Tl2ZnSe4 (#82) was studied in r2SCAN+rVV10, where its m_n* parallel to the (001) plane equals 0.082 m_0 and its m_e*[001] equals 0.12 m_0. Within r²SCAN, CsHgRhF6 (#149) is found to have a m_n* parallel to the (001) plane of 1.1 m_0 and a m_e*[001] of 1.4 m_0. Within r2SCAN+U+rVV10, In2VBr6 (#146) is found to have a m_n* parallel to the (001) plane of 6.5 m_0 and a m_e*[001] of 4.9 m_0. Within r²SCAN, Mo2O3(PO4)2 (#62) is found to have an electron effective mass along [010] of 1.4 m_0, an electron mass parallel to the a-axis of 5.5 m_0 and a m_e*[001] of 8.5 m_0. Within r²SCAN, Cs2Pb(CO3)2 (#166) is found to have a m_n* parallel to the (001) plane of 0.61 m_0 and a m_e*[001] of 1.4 m_0. Within r²SCAN, Ca10(AsO4)6(CO3) (#1) is found to have a m_e* (9° from c*) of 0.48 m_0, a conduction-band effective mass at 11° to the b direction of 0.52 m_0 and an electron effective mass m_e* at 6° from a of 0.56 m_0. (B2H4Br2)(H2) (#2) was studied in r2SCAN+rVV10, where its electron effective mass m_e* at 19° from a equals 0.73 m_0, its conduction-band effective mass at 21° to the b direction equals 3.6 m_0 and its m_e* (5° from c*) equals 27 m_0. Na3NiGa2O6 (C2/m) was studied in r2SCAN+U, where its electron mass parallel to the a-axis equals 4.5 m_0, its electron effective mass along [010] equals 11 m_0 and its electron effective mass perpendicular to the ab plane equals 43 m_0. HgFeBrF4 (#12) was studied in r2SCAN+U+rVV10, where its electron effective mass in a direction tilted 12 degrees from the c axis equals 18 m_0. MgCrF4 (#15) was studied in r2SCAN+U, where its electron effective mass at 25° from [101] equals 3.2 m_0, its electron effective mass along [010] equals 14 m_0 and its electron effective mass at 19° from [10−1] equals 18 m_0. K3CuZn2F9 (C2/m) was studied in r²SCAN, where its electron effective mass along [010] equals 4.1 m_0 and its electron effective mass at 18° from [101] equals 6.2 m_0. HgMnCl6 (#166) was studied in r2SCAN+U+rVV10, where its m_n* parallel to the (001) plane equals 4.0 m_0 and its m_e*[001] equals 21 m_0.